Computed values

According to r²SCAN+D3(BJ), the La(Zr) defect in ZrSe3 [P21/m] (25% La doping) has a unit-cell edge length a of 5.511 Å, a cell parameter along the b axis of 3.856 Å, a c lattice constant of 9.684 Å, an average nearest-neighbor distance at the 8-coordinate dopant site of 3.022 Å and a change in average atomic volume of 6.589 %.
According to DFT-PBEsol, a (111)-oriented film of Al3Ag (about 9 Å thick, with gallium in place of the outermost silver) (remark: doubtful) has a N(E) within ~0.2 eV of EF of 0.491 states/eV per atom.